Relaxed structures from a DFT study of a regular Si-Si bond near the interface of SiO2 on Si0.75Ge0.25(001) strained to Si

They can include metastable forms and reference structures, such as a clean host or a free molecule. Learned potentials proposed many of the starting structures, and made any amorphous part.

A reaction's end (Ge20H8O69SSi113), relaxed in r2SCAN:
211
Lattice="10.8886 0 0 0 10.8886 0 0.5327 0.1803 30.2467" pbc="T T T"
O 2.835 8.197 0.146
O 8.348 2.711 0.241
Si 4.411 4.118 0.627
Si 1.675 7.105 0.587
Si 3.955 9.32 0.623
Si 1.296 1.278 0.698
Si 7.268 1.567 0.747
Si 9.162 9.101 0.74
Si 9.461 3.782 0.832
Si 7.472 7.378 0.753
Si 2.83 5.42 1.841
Si 5.603 8.206 1.934
Si 2.847 0.043 1.959
Si 5.702 2.774 2.037
Si 8.342 5.527 1.961
Si 0.118 8.207 1.959
Si 8.314 10.854 2.081
Si 0.072 2.613 2.168
Si 4.239 1.408 3.311
Si 1.525 4.075 3.311
Si 4.227 6.779 3.25
Si 1.495 9.557 3.334
Si 7.021 4.152 3.386
Si 9.726 6.809 3.366
Si 6.879 9.554 3.395
Si 9.638 1.28 3.506
Si 2.899 8.179 4.645
Si 2.905 2.766 4.699
Ge 5.56 5.452 4.733
Si 8.326 8.193 4.699
Ge 5.539 0.029 4.772
Si 8.339 2.761 4.767
Ge 0.168 5.417 4.75
Ge 0.153 10.828 4.83
Ge 1.55 1.402 6.139
Si 4.221 4.084 6.146
Ge 1.567 6.838 6.118
Ge 6.976 6.844 6.133
Si 4.192 9.508 6.126
Ge 6.96 1.414 6.163
Si 9.692 4.065 6.167
Si 9.643 9.482 6.179
Si 0.161 2.737 7.546
Si 5.581 2.764 7.538
Si 8.336 5.436 7.51
Si 2.902 5.455 7.531
Si 0.151 8.159 7.52
Si 5.579 8.201 7.516
Si 2.888 10.886 7.514
Si 8.33 10.894 7.531
Si 4.217 1.396 8.867
Si 9.676 1.38 8.902
Si 1.548 4.08 8.887
Si 6.984 4.088 8.887
Si 4.244 6.834 8.899
Si 9.685 6.798 8.871
Si 1.532 9.517 8.861
Si 6.957 9.543 8.879
Si 8.331 8.169 10.21
Ge 5.568 10.921 10.248
Si 2.921 2.764 10.274
Si 8.334 2.753 10.283
Ge 5.608 5.438 10.282
Ge 11.04 5.417 10.265
Si 2.896 8.208 10.264
Ge 11.059 10.873 10.255
Si 9.669 9.49 11.595
Ge 1.577 1.375 11.668
Ge 6.917 1.431 11.693
Si 4.258 4.087 11.713
Si 9.686 4.078 11.694
Ge 1.561 6.799 11.667
Ge 7.003 6.837 11.685
Si 4.225 9.572 11.665
Si 8.284 10.818 12.915
Si 11.085 2.738 13.03
Si 10.989 8.132 12.986
Si 5.6 8.242 13
Si 8.361 5.445 13.09
Si 2.957 5.467 13.094
Si 2.952 10.939 13.111
Si 5.556 2.776 13.182
Si 9.562 1.357 14.202
Si 1.548 9.421 14.267
Si 1.61 4.048 14.409
Si 4.283 6.954 14.425
Si 6.969 9.551 14.368
Si 6.987 4.157 14.501
Si 9.715 6.806 14.469
Si 4.267 1.383 14.619
Si 11.07 10.915 15.329
Si 8.365 2.678 15.719
Si 8.267 8.162 15.745
Ge 11.129 5.411 15.783
Si 2.845 8.239 15.809
Ge 5.76 5.743 15.856
Ge 5.615 10.753 15.897
Si 3.043 2.945 15.977
O 1.035 0.989 16.288
H 10.545 10.044 16.57
Si 10.057 3.679 16.97
Si 7.249 1.148 17.091
Si 4.182 4.615 17.098
Si 1.783 6.593 17.132
H 3.402 0.292 17.214
Si 9.185 9.588 17.26
Si 3.762 9.735 17.354
Si 0.764 2.075 17.478
O 2.284 2.664 17.479
Ge 6.925 7.183 17.499
O 8.402 10.944 17.633
O 3.004 5.628 17.651
H 9.601 4.072 18.311
O 6.733 1.999 18.392
O 4.97 3.996 18.378
O 0.987 7.132 18.449
Si 5.346 8.623 18.617
O 9.813 8.873 18.557
O 11.117 1.262 18.772
Si 6.268 3.378 19.105
S 2.392 9.624 19.144
O 7.498 4.441 19.16
O 9.549 6.331 19.272
Si 10.567 7.595 19.261
Si 7.953 5.992 19.401
H 2.65 10.905 19.437
O 5.991 9.876 19.5
O 4.869 7.519 19.761
Si 10.807 1.282 20.363
O 5.796 3.064 20.601
O 9.213 1.216 20.704
O 10.96 8.109 20.74
O 0.577 2.644 20.9
O 4.566 0.779 21.019
O 7.668 6.319 20.975
Si 5.594 10.42 20.982
O 0.554 10.836 21.034
O 3.187 2.964 21.223
Si 4.555 7.672 21.349
Si 4.646 2.335 21.464
O 1.542 4.985 21.619
Si 10.834 9.457 21.638
O 3.025 7.249 21.657
O 6.947 10.969 21.66
Si 1.716 3.365 21.785
O 4.912 9.194 21.795
O 9.242 9.722 21.847
Si 8.519 0.285 21.855
O 5.472 6.68 22.237
Si 6.963 6.103 22.422
Si 2.308 6.09 22.52
O 6.942 4.536 22.858
O 5.135 2.535 22.998
O 0.694 9.213 23.04
O 8.749 0.987 23.286
O 1.462 2.846 23.291
O 3.434 5.249 23.328
O 1.338 6.739 23.63
O 7.677 6.941 23.612
Si 6.154 3.49 23.824
H 1.932 3.248 24.03
Si 0.631 8.078 24.183
O 9.997 7.715 24.492
Si 8.074 1.214 24.729
O 7.156 2.546 24.669
O 5.304 4.367 24.89
Si 3.887 5.13 24.864
Si 8.558 7.199 24.942
O 7.19 10.79 25.133
O 2.717 4.216 25.529
O 4.02 6.584 25.543
O 1.327 8.618 25.519
O 9.289 1.459 25.767
O 8.706 5.797 25.756
O 7.938 8.351 25.909
O 5.425 8.837 25.938
Si 6.875 9.553 26.141
H 2.815 10.598 26.052
O 0.743 2.697 26.398
Si 4.527 7.669 26.635
Si 2.132 9.446 26.649
Si 2.023 3.578 26.839
Si 10.14 2.245 26.885
O 9.348 3.619 27.247
Si 8.963 5.197 27.237
O 3.236 8.411 27.276
O 3.116 2.635 27.563
O 5.293 4.164 27.647
O 6.924 10.192 27.638
O 5.389 6.844 27.744
O 1.63 4.801 27.809
O 1.098 9.983 27.776
O 10.179 6.045 27.927
O 5.37 1.459 27.965
O 10.339 1.198 28.112
O 7.599 5.382 28.077
Si 4.567 2.834 28.242
Si 6.013 5.463 28.324
Si 6.162 0.247 28.708
Si 0.584 5.552 28.78
Si 11.023 10.778 28.799
O 9.922 9.746 29.405
O 1.388 6.756 29.501
O 5.116 10.21 29.532
H 7.722 7.328 29.565
O 7.236 0.951 29.684
O 4.419 3.13 29.831
O 10.933 4.476 29.849
H 2.348 2.395 29.946
O 5.75 5.389 29.93
O 0.955 0.347 30.112

A reaction's end (Ge20H8O69SSi113), relaxed in r2SCAN:
211
Lattice="10.8886 0 0 0 10.8886 0 0.5327 0.1803 30.2467" pbc="T T T"
O 2.832 8.196 0.145
O 8.345 2.709 0.239
Si 4.406 4.116 0.627
Si 1.672 7.103 0.586
Si 3.952 9.319 0.621
Si 1.293 1.276 0.695
Si 7.265 1.565 0.746
Si 9.158 9.099 0.739
Si 9.458 3.78 0.83
Si 7.468 7.376 0.751
Si 2.825 5.417 1.839
Si 5.599 8.204 1.932
Si 2.844 0.042 1.956
Si 5.698 2.771 2.035
Si 8.338 5.525 1.958
Si 0.114 8.205 1.957
Si 8.31 10.851 2.079
Si 0.069 2.61 2.166
Si 4.223 6.777 3.247
Si 4.235 1.405 3.309
Si 1.52 4.073 3.309
Si 1.492 9.556 3.331
Si 7.017 4.15 3.383
Si 9.721 6.806 3.364
Si 6.875 9.552 3.393
Si 9.634 1.278 3.504
Si 2.895 8.177 4.641
Si 2.9 2.764 4.696
Ge 0.163 5.414 4.747
Ge 5.556 5.45 4.73
Si 8.322 8.191 4.696
Si 8.334 2.759 4.764
Ge 0.149 10.826 4.827
Ge 5.535 10.915 4.77
Ge 1.546 1.4 6.136
Si 4.216 4.082 6.143
Ge 1.562 6.836 6.114
Ge 6.971 6.843 6.13
Si 4.187 9.505 6.123
Ge 6.956 1.412 6.16
Si 9.687 4.063 6.163
Si 9.638 9.48 6.175
Si 0.156 2.735 7.542
Si 5.576 2.762 7.534
Si 8.331 5.434 7.506
Si 2.897 5.453 7.526
Si 0.146 8.157 7.515
Si 5.574 8.198 7.513
Si 2.883 10.883 7.51
Si 8.325 10.893 7.527
Si 4.212 1.393 8.861
Si 9.67 1.378 8.899
Si 1.543 4.078 8.883
Si 6.979 4.086 8.883
Si 4.238 6.831 8.896
Si 9.68 6.796 8.866
Si 1.526 9.514 8.856
Si 6.952 9.542 8.874
Si 8.326 8.167 10.205
Ge 5.563 10.919 10.244
Ge 11.053 10.869 10.25
Si 2.916 2.76 10.268
Si 8.327 2.751 10.278
Ge 5.603 5.434 10.277
Ge 11.035 5.416 10.259
Si 2.889 8.206 10.259
Si 9.663 9.489 11.591
Ge 1.571 1.372 11.661
Ge 6.911 1.429 11.691
Si 4.254 4.081 11.706
Si 9.68 4.077 11.687
Ge 1.554 6.798 11.662
Ge 6.997 6.836 11.678
Si 4.219 9.571 11.658
Si 8.278 10.816 12.913
Si 11.078 2.734 13.02
Si 10.983 8.132 12.982
Si 5.593 8.24 12.993
Si 8.353 5.444 13.083
Si 2.951 5.461 13.082
Si 2.947 10.938 13.106
Si 5.55 2.772 13.181
Si 9.556 1.357 14.199
Si 1.544 9.421 14.263
Si 1.605 4.043 14.393
Si 4.273 6.948 14.411
Si 6.957 9.551 14.364
Si 6.982 4.157 14.496
Si 9.706 6.804 14.462
Si 4.26 1.378 14.619
Si 11.067 10.917 15.324
Si 8.361 2.679 15.717
Si 8.255 8.161 15.739
Ge 11.123 5.403 15.765
Ge 5.75 5.742 15.846
Si 2.845 8.235 15.799
Ge 5.607 10.75 15.903
Si 3.035 2.947 15.967
O 1.024 0.986 16.294
H 10.532 10.039 16.554
Si 10.053 3.68 16.966
Si 7.241 1.151 17.086
Si 4.173 4.616 17.09
Si 1.771 6.588 17.112
H 3.36 0.273 17.206
Si 9.173 9.591 17.248
Si 3.747 9.722 17.366
Si 0.76 2.076 17.481
O 2.276 2.674 17.468
Ge 6.913 7.182 17.492
O 2.997 5.633 17.643
O 8.396 10.948 17.627
H 9.599 4.093 18.302
O 6.723 2.001 18.39
O 4.962 4 18.37
O 0.95 7.092 18.43
O 9.801 8.873 18.544
Si 5.354 8.629 18.628
O 11.127 1.262 18.778
Si 6.26 3.381 19.099
O 7.492 4.444 19.148
S 2.379 9.742 19.101
Si 10.552 7.597 19.248
O 9.527 6.342 19.292
Si 7.934 5.995 19.399
H 2.524 8.486 19.545
O 6 9.882 19.505
O 4.865 7.541 19.789
Si 10.816 1.297 20.369
O 5.792 3.083 20.6
O 9.217 1.234 20.702
O 10.988 8.138 20.709
O 0.578 2.669 20.893
O 4.565 0.798 21.018
O 7.638 6.317 20.971
Si 5.592 10.445 20.978
O 0.545 10.858 21.066
O 3.188 2.992 21.228
Si 4.58 7.691 21.384
Si 4.642 2.35 21.461
O 1.549 5.011 21.613
Si 10.82 9.47 21.633
O 3.04 7.272 21.67
O 6.945 10.997 21.653
Si 8.519 0.295 21.843
Si 1.715 3.388 21.78
O 4.918 9.221 21.807
O 9.224 9.72 21.816
O 5.487 6.708 22.284
Si 6.974 6.107 22.435
Si 2.317 6.104 22.526
O 6.944 4.543 22.871
O 5.134 2.545 22.996
O 0.662 9.209 23.039
O 8.76 0.974 23.285
O 1.449 2.875 23.286
O 3.442 5.26 23.329
O 1.348 6.751 23.635
O 7.724 6.943 23.603
Si 6.155 3.49 23.828
H 1.925 3.269 24.025
Si 0.641 8.088 24.194
O 10.023 7.709 24.554
Si 8.078 1.207 24.724
O 7.159 2.539 24.662
O 5.304 4.362 24.896
Si 3.89 5.13 24.867
Si 8.571 7.195 24.957
O 7.192 10.785 25.13
O 2.712 4.22 25.525
O 1.37 8.652 25.501
O 4.022 6.582 25.55
O 9.291 1.455 25.765
O 8.692 5.787 25.764
O 7.933 8.345 25.913
O 5.423 8.837 25.937
Si 6.874 9.551 26.141
H 2.847 10.619 26.101
O 0.743 2.695 26.397
Si 4.532 7.667 26.641
Si 2.152 9.457 26.663
Si 2.023 3.576 26.836
Si 10.142 2.24 26.883
Si 8.961 5.188 27.243
O 9.348 3.611 27.251
O 3.243 8.408 27.288
O 3.12 2.634 27.555
O 5.295 4.164 27.649
O 6.923 10.191 27.636
O 5.401 6.844 27.745
O 1.632 4.796 27.811
O 1.098 9.974 27.779
O 10.181 6.039 27.922
O 5.371 1.459 27.965
O 10.342 1.191 28.109
O 7.604 5.373 28.092
Si 4.567 2.834 28.24
Si 6.016 5.461 28.329
Si 6.16 0.246 28.707
Si 0.584 5.549 28.779
Si 11.022 10.772 28.8
O 9.919 9.742 29.404
O 1.387 6.754 29.499
O 5.113 10.209 29.529
H 7.718 7.329 29.563
O 7.234 0.948 29.684
O 4.414 3.13 29.829
O 10.93 4.474 29.848
H 2.343 2.391 29.94
O 5.746 5.388 29.933
O 0.952 0.341 30.113

A reaction's end (Ge20H8O69SSi113), relaxed in r2SCAN:
211
Lattice="10.8886 0 0 0 10.8886 0 0.5327 0.1803 30.2467" pbc="T T T"
O 2.825 8.192 0.147
O 8.34 2.704 0.24
Si 4.4 4.111 0.64
Si 1.665 7.099 0.59
Si 3.947 9.314 0.622
Si 1.289 1.272 0.704
Si 7.259 1.562 0.75
Si 9.151 9.096 0.742
Si 9.455 3.773 0.83
Si 7.462 7.372 0.753
Si 2.815 5.412 1.845
Si 5.591 8.199 1.934
Si 2.839 0.036 1.961
Si 5.694 2.767 2.043
Si 8.334 5.519 1.958
Si 0.107 8.201 1.96
Si 8.301 10.847 2.083
Si 0.059 2.604 2.171
Si 4.228 1.401 3.314
Si 1.51 4.068 3.314
Si 4.215 6.772 3.251
Si 1.483 9.552 3.335
Si 7.013 4.147 3.388
Si 9.713 6.802 3.366
Si 6.864 9.548 3.397
Si 9.624 1.273 3.509
Si 2.885 8.171 4.644
Si 2.89 2.758 4.7
Ge 5.548 5.445 4.733
Si 8.311 8.186 4.698
Si 8.326 2.754 4.769
Ge 0.152 5.41 4.752
Ge 0.138 10.82 4.831
Ge 5.524 10.91 4.776
Ge 1.535 1.394 6.14
Si 4.206 4.077 6.146
Ge 1.551 6.832 6.119
Ge 6.96 6.838 6.133
Si 4.173 9.499 6.126
Ge 6.946 1.407 6.164
Si 9.677 4.057 6.168
Si 9.625 9.475 6.179
Si 0.144 2.727 7.546
Si 5.565 2.755 7.537
Si 2.885 5.447 7.53
Si 8.32 5.429 7.508
Si 0.132 8.153 7.519
Si 5.562 8.195 7.516
Si 2.867 10.873 7.516
Si 8.31 10.886 7.534
Si 4.203 1.38 8.861
Si 9.657 1.37 8.903
Si 1.53 4.071 8.885
Si 6.967 4.082 8.884
Si 4.223 6.831 8.896
Si 9.668 6.79 8.869
Si 1.503 9.512 8.868
Si 6.935 9.535 8.884
Si 8.316 8.163 10.209
Si 2.901 2.741 10.259
Si 8.318 2.747 10.279
Ge 5.593 5.438 10.272
Ge 11.02 5.407 10.263
Si 2.868 8.199 10.263
Ge 5.544 10.911 10.26
Ge 11.03 10.865 10.27
Si 9.642 9.474 11.613
Ge 1.553 1.375 11.672
Ge 6.911 1.418 11.693
Si 4.239 4.072 11.678
Si 9.67 4.066 11.693
Ge 1.534 6.792 11.668
Ge 6.992 6.829 11.681
Si 4.181 9.568 11.67
Si 8.282 10.829 12.941
Si 11.059 2.728 13.038
Si 10.966 8.114 13.003
Si 5.568 8.23 12.979
Si 5.552 2.791 13.15
Si 2.931 5.428 13.06
Si 8.35 5.433 13.086
Si 2.881 10.91 13.127
Si 9.63 1.301 14.24
Si 1.445 9.444 14.321
Si 1.576 4.055 14.409
Si 4.272 6.889 14.367
Si 6.952 9.514 14.351
Si 6.985 4.145 14.498
Si 9.672 6.799 14.482
Si 4.21 1.423 14.551
Si 10.898 10.753 15.581
Si 8.393 2.667 15.69
Si 2.832 8.174 15.714
Ge 11.118 5.427 15.812
Ge 5.764 5.743 15.842
Si 8.274 8.194 15.777
Ge 5.688 10.913 15.789
Si 3.025 2.957 15.961
O 1.037 0.858 16.385
Si 10.081 3.644 16.973
Si 4.086 9.658 16.992
Si 7.317 1.169 17.123
Si 4.194 4.608 17.081
Si 9.402 9.744 17.053
Si 1.815 6.598 17.15
H 3.224 10.79 17.399
Si 0.784 2.02 17.483
O 2.303 2.619 17.461
Ge 6.931 7.194 17.493
O 8.382 10.909 17.635
O 3.025 5.618 17.664
O 4.994 3.978 18.349
H 9.627 4.015 18.325
O 6.769 1.998 18.422
O 10 8.956 18.366
O 1.085 7.199 18.486
Si 5.365 8.625 18.624
O 11.166 1.27 18.835
H 1.705 9.752 18.756
Si 6.291 3.39 19.1
O 7.52 4.455 19.146
O 9.563 6.4 19.164
Si 10.581 7.667 19.169
Si 7.981 6.012 19.365
O 5.946 9.918 19.487
O 4.905 7.526 19.774
S 2.562 9.596 19.772
H 2.825 10.908 19.824
Si 10.771 1.36 20.402
O 5.793 3.097 20.596
O 9.168 1.304 20.702
O 10.888 8.187 20.67
O 0.545 2.723 20.929
O 4.551 0.811 21.035
O 7.747 6.308 20.959
Si 5.594 10.461 20.979
O 0.465 10.926 21.129
O 3.177 2.987 21.226
Si 4.626 7.676 21.371
Si 4.645 2.376 21.468
O 1.565 5.029 21.643
Si 10.765 9.494 21.624
O 6.923 0.16 21.651
O 3.101 7.248 21.686
Si 8.497 0.341 21.843
Si 1.715 3.408 21.802
O 4.938 9.218 21.794
O 9.169 9.755 21.806
O 5.567 6.709 22.251
Si 7.055 6.107 22.415
Si 2.354 6.11 22.549
O 6.992 4.546 22.868
O 5.143 2.581 22.997
O 0.609 9.198 23.019
O 8.753 1.002 23.288
O 1.471 2.88 23.306
O 3.472 5.253 23.346
O 7.801 6.946 23.583
O 1.395 6.78 23.651
Si 6.181 3.512 23.829
H 1.961 3.26 24.042
Si 0.663 8.107 24.2
O 10.076 7.689 24.636
Si 8.078 1.215 24.733
O 7.161 2.547 24.674
O 5.344 4.391 24.903
Si 3.913 5.128 24.886
Si 8.599 7.194 24.97
O 7.191 10.79 25.129
O 2.746 4.199 25.537
O 1.427 8.733 25.459
O 4.02 6.581 25.569
O 9.294 1.451 25.771
O 8.676 5.784 25.777
O 7.938 8.352 25.899
O 5.426 8.834 25.939
Si 6.875 9.553 26.139
H 2.889 10.664 26.174
O 0.744 2.697 26.392
Si 4.534 7.67 26.653
Si 2.174 9.486 26.675
Si 2.024 3.575 26.842
Si 10.146 2.239 26.887
O 9.348 3.607 27.254
Si 8.952 5.182 27.254
O 3.245 8.414 27.296
O 3.104 2.629 27.581
O 6.921 10.194 27.634
O 5.273 4.166 27.657
O 1.621 4.806 27.797
O 5.404 6.846 27.755
O 1.089 9.967 27.778
O 10.167 6.037 27.935
O 5.364 1.458 27.966
O 10.348 1.193 28.113
O 7.593 5.354 28.102
Si 4.558 2.829 28.253
Si 6.006 5.457 28.339
Si 6.154 0.243 28.709
Si 0.577 5.545 28.782
Si 11.021 10.77 28.804
O 9.914 9.744 29.408
O 1.381 6.748 29.503
O 5.108 10.202 29.528
H 7.711 7.326 29.564
O 7.227 0.946 29.686
O 4.415 3.12 29.842
O 10.932 4.461 29.846
O 5.735 5.386 29.942
H 2.338 2.394 29.955
O 0.958 0.336 30.114

A reaction's end (Ge20H8O69SSi113), relaxed in r2SCAN:
211
Lattice="10.8886 0 0 0 10.8886 0 0.5327 0.1803 30.2467" pbc="T T T"
O 2.839 8.228 0.139
O 8.349 2.74 0.239
Si 4.431 4.134 0.624
Si 1.682 7.134 0.582
Si 3.96 9.35 0.616
Si 1.303 1.311 0.69
Si 7.276 1.59 0.748
Si 7.48 7.403 0.749
Si 9.173 9.122 0.742
Si 9.458 3.81 0.837
Si 2.841 5.444 1.823
Si 2.854 0.075 1.949
Si 5.61 8.237 1.924
Si 5.714 2.797 2.041
Si 8.345 5.556 1.963
Si 0.129 8.233 1.96
Si 8.324 10.879 2.076
Si 0.077 2.643 2.161
Si 4.233 6.808 3.235
Si 4.245 1.435 3.308
Si 1.532 4.106 3.298
Si 1.505 9.591 3.325
Si 7.027 4.181 3.385
Si 9.732 6.838 3.363
Si 6.885 9.584 3.389
Si 9.643 1.314 3.496
Si 2.908 8.21 4.631
Si 2.911 2.799 4.688
Ge 0.178 5.448 4.742
Ge 5.565 5.486 4.72
Si 8.334 8.226 4.692
Ge 5.546 0.058 4.768
Si 8.348 2.792 4.76
Ge 0.162 10.868 4.811
Ge 1.553 1.439 6.125
Si 4.227 4.119 6.13
Ge 1.575 6.874 6.107
Ge 6.979 6.876 6.12
Si 4.196 9.536 6.117
Ge 6.971 1.446 6.154
Si 9.7 4.099 6.156
Si 9.655 9.528 6.158
Si 0.168 2.775 7.535
Si 5.59 2.802 7.518
Si 2.914 5.49 7.516
Si 8.343 5.473 7.494
Si 0.163 8.214 7.496
Si 5.587 8.232 7.506
Si 2.884 10.917 7.497
Si 8.344 10.928 7.521
Si 4.22 1.429 8.829
Si 9.686 6.865 8.829
Si 9.685 1.419 8.893
Si 1.554 4.123 8.869
Si 6.991 4.124 8.872
Si 4.253 6.867 8.891
Si 1.538 9.555 8.864
Si 6.971 9.572 8.863
Ge 5.568 0.063 10.205
Si 2.933 2.792 10.238
Ge 11.053 5.51 10.204
Si 8.335 8.2 10.209
Si 8.339 2.793 10.267
Ge 5.624 5.477 10.273
Si 2.916 8.246 10.263
Ge 11.056 10.909 10.258
Ge 1.606 1.408 11.644
Si 9.693 4.189 11.607
Si 9.657 9.527 11.602
Ge 6.9 1.45 11.656
Si 4.261 4.116 11.677
Ge 1.562 6.854 11.658
Ge 7.014 6.862 11.701
Si 4.274 9.598 11.654
Si 11.111 2.875 12.884
Si 8.25 10.857 12.915
Si 11.007 8.197 12.992
Si 5.628 8.269 13.037
Si 5.569 2.815 13.145
Si 2.976 5.502 13.052
Si 8.38 5.469 13.101
Si 2.982 10.941 13.084
Si 9.578 1.531 13.972
Si 1.619 4.092 14.341
Si 1.553 9.509 14.283
Si 4.282 6.952 14.425
Si 6.995 4.147 14.507
Si 9.718 6.868 14.463
Si 7.027 9.525 14.454
Si 4.274 1.419 14.577
Si 10.926 0.138 15.121
Si 8.402 2.629 15.674
Ge 11.16 5.464 15.713
Si 2.787 8.192 15.819
H 9.869 10.203 15.779
Si 3.017 2.961 15.908
Ge 5.773 5.735 15.858
Si 8.385 8.187 15.903
Ge 5.712 10.889 15.904
O 0.728 1.123 16.223
Si 10.001 3.798 16.884
Si 4.199 4.569 17.072
Si 4.118 9.588 17.12
Si 7.453 1.052 17.199
Si 1.767 6.528 17.213
H 1.172 10.648 17.226
Si 0.668 2.206 17.442
O 2.246 2.617 17.373
Si 9.479 9.47 17.519
Ge 7.037 7.051 17.555
O 3.021 5.564 17.673
S 0.722 9.562 17.85
O 8.544 10.821 17.767
H 3.326 10.613 17.861
H 9.433 4.256 18.148
O 5.018 3.851 18.285
O 6.852 1.902 18.458
O 0.894 6.86 18.558
Si 5.437 8.472 18.668
O 11.123 1.473 18.812
O 9.414 8.409 18.807
Si 6.263 3.259 19.122
O 7.472 4.317 19.296
Si 10.49 7.324 19.428
Si 7.967 5.846 19.507
O 5.982 9.771 19.539
O 9.592 5.986 19.601
O 4.772 7.456 19.787
Si 10.818 1.237 20.378
O 5.7 2.959 20.585
O 9.221 1.114 20.699
O 11.041 7.997 20.796
O 0.595 10.72 20.88
O 7.54 6.331 21.002
Si 5.596 10.329 21.02
O 4.553 0.672 21.063
O 0.521 2.528 21.113
O 3.132 2.855 21.297
Si 4.5 7.594 21.388
Si 4.596 2.233 21.498
Si 10.884 9.394 21.61
O 1.501 4.902 21.684
O 2.96 7.196 21.668
O 6.962 10.853 21.687
O 4.872 9.114 21.817
Si 8.538 0.197 21.862
Si 1.689 3.287 21.908
O 9.297 9.655 21.857
O 5.391 6.61 22.301
Si 6.897 6.066 22.461
Si 2.252 6.04 22.554
O 6.912 4.488 22.851
O 5.131 2.459 23.013
O 0.751 9.215 23.026
O 8.759 0.93 23.281
O 1.5 2.822 23.439
O 3.395 5.221 23.358
O 7.607 6.911 23.646
O 1.291 6.714 23.655
Si 6.14 3.437 23.824
H 1.97 3.275 24.147
Si 0.604 8.081 24.169
O 9.943 7.763 24.406
Si 8.098 1.191 24.724
O 7.169 2.515 24.658
O 5.292 4.322 24.884
Si 3.895 5.12 24.878
Si 8.546 7.199 24.931
O 7.217 10.773 25.148
O 4.064 6.583 25.529
O 1.262 8.596 25.537
O 2.725 4.237 25.577
O 9.318 1.468 25.749
O 8.756 5.801 25.735
O 7.936 8.329 25.931
O 5.428 8.853 25.955
H 2.789 10.567 25.993
Si 6.888 9.546 26.16
O 0.754 2.714 26.436
Si 4.53 7.675 26.633
Si 2.109 9.435 26.629
Si 10.144 2.255 26.886
Si 2.037 3.585 26.881
O 9.342 3.624 27.244
Si 8.981 5.207 27.223
O 3.218 8.401 27.248
O 3.136 2.632 27.58
O 5.307 4.181 27.644
O 6.947 10.192 27.653
O 5.383 6.859 27.756
O 1.108 10.005 27.769
O 5.404 1.477 27.95
O 1.661 4.806 27.858
O 10.201 6.051 27.91
O 7.61 5.418 28.047
O 10.326 1.203 28.112
Si 4.594 2.844 28.241
Si 6.027 5.481 28.319
Si 6.179 0.262 28.707
Si 0.594 5.576 28.789
Si 11.031 10.794 28.795
O 9.94 9.757 29.406
O 1.383 6.794 29.5
O 5.117 10.237 29.521
H 7.742 7.348 29.559
O 7.245 0.967 29.689
O 4.452 3.136 29.831
H 2.357 2.436 29.946
O 10.927 4.511 29.858
O 5.782 5.397 29.926
O 0.97 0.377 30.099
